Computed values

DFT (PBE) run on MgSnSTe(11-20) slab (space group #160), 14.2 Å film finished: E_vac − E_VBM = 4.5 eV
vdW-DF2 run on CrBr3, 2D slab finished: E_vac − E_VBM = 6.3 eV
DFT (PBEsol) run on YN, (001) film, about 15 Å thick, with Sc for the outermost Y finished: E_vac − E_VBM = 4.3 eV
PBE+D4 run on A-type La2O3(0001) slab, 18.5 Å film finished: E_vac − E_VBM = 5.5 eV
HSE06 hybrid DFT run on ZrTeSe, 2D slab finished: E_vac − E_VBM = 5.0 eV
DFT-LDA run on SnO2(0001) slab (space group #154), 6.3 Å film finished: E_vac − E_VBM = 8.0 eV; vs experimental value: SnO2 (P42/mnm): ionisation energy = 7.9 eV (valence band maximum relative to vacuum)
DFT (PBE) run on SrCaSi(0 1 0) slab (space group #62), 9.8 Å film finished: E_vac − E_VBM = 2.0 eV
HSE06@PBE run on WSSe (space group #160), 2D slab, 2 layers (remark: doubtful) finished: E_vac − E_VBM = 5.8 eV